DFT results

Compound & Symmetry & Method & Mean atomic volume [A^3/atom] \\
\hline
MgPtAs$_2$ & R3m & PET-MAD-S 1.6 (machine-learned potential) & 24.0 \\
Sr$_4$Ti$_2$MnO$_{10}$ & I4/mmm & PBE+U & 12.8 \\